Calculated properties

Formula & Case & Theory & Remark & Energy of the most energetic O recoil in the target [eV] & Energy of the most energetic Hf recoil in the target [eV] & Energy of the most energetic H recoil in the target [eV] & Energy of the most energetic F recoil in the target [eV] \\
\hline
hydroxylated monoclinic HfO2(-111), with 2.3 terminal OH and 2.3 bridging OH per nm², after adding 3.1 HF per nm² & one impact of a neutral 25 eV Ar atom, incident along the normal, aimed at a point 0.1 Å from the highest Hf atom, on a line that passes 0.69 Å from F 0.3 Å above the top and 0.10 Å from Hf 1.6 Å below the top, slab at 0 K & r2SCAN molecular dynamics & the total energy wasn't well conserved; one trajectory, not a mean & 3.88 & 1.55 & 0.70 & 11.64 \\